1. a-In-Zn-O (cation ratio In:Zn = 1:3), O atom (bonded to 3 Zn at 1.85 to 1.94 Å), defect-free, quenched sample 4: r²SCAN (remark: such values missed their lab check; a learned potential made the glass; the sign means little, as η is near 1) quadrupole coupling C_Q of ¹⁷O 2.16 MHz, field-gradient asymmetry η 0.97